crystal	space group	case	theory	remark	result
Sr2V2O7 (strontium pyrovanadate)	-	(110)-oriented film, about 12 Å thick (on the ordered crystal's own axes), with Se for the outermost O	HSE06	-	CBM depth below vacuum 3.75 eV
hexagonal SnGaZr4C2	P-6m2, no. 187	-	r²SCAN	-	DOS near EF (about ±0.2 eV) 0.292 states/eV per atom
cubic Ni4FeZr	F-43m, no. 216	-	LDA	-	DOS near EF (about ±0.4 eV) 1.182 states/eV per atom; spin polarization P close to the Fermi level -57.83 %; largest single-site spin moment (m_max) 2.808 Bohr magnetons
TiNb4C4	I4/m	-	HSE12s	-	calculated band-gap energy 0.00 eV
Ti4MoIr5	P4/mmm	(110) surface, 8.1 Å film	r²SCAN	-	average distance from each atom to its closest neighbor 2.578 Å; film thickness t from the outermost nuclear positions 6.737 Å; shortest interatomic distance 2.444 Å
monoclinic LiCrP2O7 (lithium chromium pyrophosphate)	P2_1, no. 4	-	r²SCAN	-	largest single-site spin moment (m_max) 2.561 Bohr magnetons
ordered PtS1.5Se0.5	-	antimony at the sulfur position (Sb_S) (site 3 of 3) in a sheet, 1 in 18	PBEsol	doubtful	work function 5.91 eV
monoclinic TeAsI	P2_1/m, no. 11	nanosheet, 2 layers	r2SCAN+D3(BJ)	-	CBM depth below vacuum 4.41 eV
cubic CuPtScMg	F-43m, no. 216	neutral vacancy on the copper sublattice (V_Cu), 32-atom cell, from the pure elements	r²SCAN	-	defect formation enthalpy ΔHf 0.23 eV
monoclinic CuYBaSe3	P2_1/m, no. 11	(010) surface plane, 8.2 Å film	PBEsol	-	specific surface energy 0.67 J m⁻²
Sn5As4P	I4/mmm	(001) surface, 14.2 Å film	r2SCAN+SOC	doubtful: it includes the strain energy of another functional's geometry	specific surface energy 0.38 J m⁻²
monoclinic Mo5Nb3CN7	Pm, no. 6	neutral antisite niobium on the molybdenum sublattice (Nb_Mo) (site 1 of 5), 32-atom cell	r2SCAN+SOC	-	DOS near EF (about ±0.4 eV) 0.277 states/eV per atom